* monoclinic zirconium chromium niobium carbide ZrCrNb2C4 [C2/m]: MACE-MPA-0 (machine-learned potential) lowest zone-center optical phonon frequency (negative if imaginary) -74.39 1/cm
* marcasite FeTe2 [Pnnm]: r²SCAN lowest zone-center optical phonon frequency (negative if imaginary) 116.4 1/cm
* rhombohedral Ta6Pd7 intermetallic [R-3m]: GGA-PBEsol lowest zone-center optical phonon frequency (negative if imaginary) 45.88 1/cm
* YPdMn [Pmma]: GGA-PBEsol (remark: not the ground state; doubtful) lowest zone-center optical phonon frequency (negative if imaginary) 71.91 1/cm
* orthorhombic KAlO2, -0.8% (001) biaxial strain: GGA-PBEsol lowest zone-center optical phonon frequency (negative if imaginary) 23.02 1/cm, one-third of the trace of the high-frequency dielectric tensor 2.774, zero-frequency electronic refractive index (directional average) 1.665; vs measured: unstrained KAlO2 (Pbca): refractive index 1.603 (at 589 nm)
* trigonal Ru3Ni2Cu intermetallic [P3m1]: MACE-MPA-0 (machine-learned potential) lowest zone-center optical phonon frequency (negative if imaginary) 65.64 1/cm
* WFe2AuN [P4/mmm]: PET-OMat-S (machine-learned potential) (remark: not the ground state) lowest zone-center optical phonon frequency (negative if imaginary) 75.54 1/cm
* tetragonal TiPt2Al intermetallic [P4/mmm], -3% (001) biaxial strain: optB88-vdW lowest zone-center optical phonon frequency (negative if imaginary) 72.35 1/cm
* hcp Hf: DFT-LDA lowest zone-center optical phonon frequency (negative if imaginary) 74.81 1/cm
* trigonal cesium indium cadmium chloride CsInCdCl6 [P312]: GGA-PBEsol lowest zone-center optical phonon frequency (negative if imaginary) 45.03 1/cm, one-third of the trace of the high-frequency dielectric tensor 2.792, zero-frequency electronic refractive index (directional average) 1.671, Δn (ne − no) -0.105
* tetragonal calcium cobalt nickel silicide CaCoNiSi2 [I-4m2]: GGA-PBEsol lowest zone-center optical phonon frequency (negative if imaginary) 195.3 1/cm
* rhombohedral indium gallium aluminum antimonide In5GaAlSb7 [R3m]: PET-MAD-S 1.6 (machine-learned potential) lowest zone-center optical phonon frequency (negative if imaginary) 30.35 1/cm
* Ca5Cd4Al [P4/mmm]: PET-OMAD-S (machine-learned potential) lowest zone-center optical phonon frequency (negative if imaginary) 45.33 1/cm
* rhombohedral ordered In0.5Al0.5S [R-3m]: SevenNet-0 (machine-learned potential) lowest zone-center optical phonon frequency (negative if imaginary) -67.94 1/cm
* monoclinic PbCd2SeTe2 [Cm]: PET-OMAD-S (machine-learned potential) lowest zone-center optical phonon frequency (negative if imaginary) 25.74 1/cm
* Nb4W2RuCu [R-3m]: SevenNet-0 (machine-learned potential) lowest zone-center optical phonon frequency (negative if imaginary) 49.48 1/cm